low-density a-InGaZnO4 (ρ = 5.24 g/cm³), In atom (bonded to 5 O; 3.05 Å from the defect) at an O vacancy (charge +2; the missing O was bonded to 1 In, 1 Ga and 1 Zn; nearest metals In at 2.3 Å, Zn at 2.4 Å, Ga at 2.8 Å, In at 3.1 Å and Ga at 3.4 Å) by HSE06 on r²SCAN geometries (remark: such values missed their lab check, which had only other elements; a learned potential made the glass) → ¹¹⁵In C_Q 194 MHz
amorphous SiO2 with 4.1 OH per nm², reaction OH* + Si(nBu)(OH)3 → C4H11O3Si* + H2O (Si(nBu)(OH)3 = butyltrihydroxysilane), 1.45 nm² cell by HSE06-D3(BJ)//r²SCAN+rVV10 (remark: r2SCAN+rVV10 missed its lab check on barriers; one patch of a glass that a learned potential made; the adsorbed and transition states count from slightly different forms of the surface; the reference surface relaxed to a lower form; the slab has a lower form) → energy barrier with respect to the adsorbed state 1.51 eV
clean ruthenium (0001) surface, full inhibitor layer of butylsilane (bound by SiH3(nBu) → SiC4H10* + H2), 1.57 nm² slab cell, inhibitor loading 6.3 molecules/nm² by RPBE//r²SCAN+rVV10 (remark: r2SCAN+rVV10 missed its lab check on layers' densities and losses; some protons have moved) → average ΔE of reaction per molecule -0.58 eV, ΔE for re-adding the most weakly bound molecule to the layer 1.28 eV